NaRh2P2 (Amm2) by r²SCAN → D_calc 5.16 g/cm3, energy relative to competing phases 31 meV atom⁻¹, E_coh per atom 4.49 eV/atom, DOS at the Fermi level 0.27 per eV per atom
CsAu4 (Fmmm) by r²SCAN → cell volume per atom 33 A^3/atom
Zr4InC3 (R-3m) by PBEsol → resistivity ρ at 300 K 20 μΩ-cm
TiIrBe2 (Fm-3m) by r²SCAN → magnetic moment 0.0 μ_B/atom
CdP2SrZn (P21/m, No. 11) by r²SCAN → cell volume per atom 22 A^3/atom
B2 LaMg (Pm-3m, No. 221) by PBEsol, quasi-harmonic to first order → average linear thermal expansion coefficient at 300 K (PBEsol) 13.1 10⁻⁶/K, DFT-PBEsol average linear TEC in the range 300–1000 K 14.1 10⁻⁶/K, average Grüneisen parameter at 300 K (PBEsol) 1.03
NSbTh (P4/nmm, No. 129) by r2SCAN+rVV10 → E_f -1.5 eV/atom
Cu2S4TaTl (Ama2, No. 40) by r2SCAN+rVV10 → hole effective mass in the heaviest direction 4.56 m_e, VB1–VB2 splitting at the VBM 0.57 eV, minimum interband spacing to the next-higher band over near-edge electron states 0.04 eV, closest approach in energy of the top valence band to the next lower band around the VBM 0.09 eV
Bi3TeTh (P4/nmm, No. 129) by vdW-DF-cx → D_calc 10.30 g/cm3, energy relative to competing phases 83 meV atom⁻¹, DOS at the Fermi level 0.61 per eV per atom
SrCu2 (I41/amd) by r²SCAN → cell volume per atom 22 A^3/atom
CaGa2 (P63/mmc) by r²SCAN → resistivity ρ at 300 K 31 μΩ-cm
B2CuIr4 (C2/m, No. 12) by r²SCAN → magnetic moment 0.0 μ_B/atom